DFT results

According to rMS-RPBEl, Cu2CdSnS2Se2 (Pc) (remark: doubtful: it includes the strain energy of another functional's geometry) has an energy per atom referenced to the Fmm2 atomic arrangement of -1.834 meV atom⁻¹.

According to DFT (PBEsol), BaCuTiH6 (F-43m) (fixed SrCuTiH6 cell) has a mean nearest-neighbour (NN) spacing of 1.895 Å and an average of the 12 shortest interatomic distances from the Ba site of 2.618 Å.

According to PET-MAD-S 1.6 (machine-learned potential), NiAs-type palladium antimonide has a VRH shear modulus G of 21.13 GPa, a VRH-averaged elastic modulus E of 58.91 GPa, a Poisson's ratio (Hill) of 0.394, a polycrystalline longitudinal elastic wave velocity vl of 3.641 km/s, a polycrystalline transverse sound velocity of 1.524 km/s and a ΘD (elastic) of 186.5 K.

At the PET-MAD-S 1.6 (machine-learned potential) level, ordered Cd0.625Zn0.375Se0.75Te0.25 (R3m) (remark: without LO-TO splitting) shows a highest-frequency Γ mode without LO–TO splitting of 229 cm^-1.

At the HSE06 hybrid DFT level, ordered MgZnHf0.5Ti0.5Ir (P-4m2) (remark: without LO-TO splitting) shows a highest-frequency Γ mode without LO–TO splitting of 320 cm^-1.

According to HSE06 hybrid DFT, NaLiTa2O6 (R3) (R3 order with 23% unlike pairs) has a volume per atom of 13 Å^3/atom.

At the HSE06+D3(BJ) level, SnSSe (P2) shows an E_form of -0.4 eV/atom.

At the PBEsol+SOC level, ScCu5Sb (P4/mmm) shows a mean density of states in a window of roughly ±0.2 eV centred on EF of 0.470 states/eV per atom.